DFT results

r²SCAN+U run on sodium iron oxide Na3Fe2O6 in C2, monoclinic finished: average Bader charge of Na = 0.87 e, average Bader charge of Fe = 1.95 e, average Bader charge of O = -1.09 e
r2SCAN meta-GGA run on copper silver antimonide CuAgSb in I4/mmm, tetragonal finished: average Bader charge of Cu = 0.09 e, average Bader charge of Ag = -0.06 e, average Bader charge of Sb = -0.03 e
r²SCAN+rVV10 run on K2SnGeCl6 in R3 finished: average Bader charge of K = 0.88 e, average Bader charge of Sn = 1.29 e, average Bader charge of Ge = 1.17 e, average Bader charge of Cl = -0.70 e
r²SCAN+rVV10 run on thallium lanthanum actinium telluride Tl3LaAc2Te6 in C2/m, monoclinic finished: average Bader charge of Tl = 0.49 e, average Bader charge of La = 1.74 e, average Bader charge of Ac = 1.89 e, average Bader charge of Te = -1.17 e
r²SCAN+rVV10 run on Na3AsSe4 in I-43m finished: average Bader charge of Na = 0.86 e, average Bader charge of As = 0.63 e, average Bader charge of Se = -0.80 e
r2SCAN meta-GGA run on SrMgPt2Ga2 intermetallic in P-3m1, trigonal finished: average Bader charge of Sr = 1.44 e, average Bader charge of Mg = 1.62 e, average Bader charge of Pt = -1.70 e, average Bader charge of Ga = 0.17 e
r2SCAN meta-GGA run on uranium nickel phosphide U3Ni2P4 in C2/m, monoclinic finished: average Bader charge of U = 1.58 e, average Bader charge of Ni = 0.04 e, average Bader charge of P = -1.21 e
r2SCAN meta-GGA run on Ni3AuC in Pm-3m finished: average Bader charge of Ni = 0.49 e, average Bader charge of Au = -0.45 e, average Bader charge of C = -1.01 e